Within RPBE ΔSCF on r2SCAN+rVV10 geometries, a Mo atom (bonded to 4 N, and to O and Ru of the surface) of intact adsorbed Mo(NMe2)4 on Ru(0001)-(2×2) with 0.25 ML of O in hcp sites (surface coverage 0.99 nm⁻²) (remark: not checked against measurements; partly dissociated, with a bond stretched by over 18%; less sure for a transition metal in a compound) is found to have a core-level Mo 3d5/2 binding-energy shift (relative to Mo bonded to 4 N in gaseous Mo(NMe2)4, after adding the adsorbate-free surface's work function) of 0.58 eV.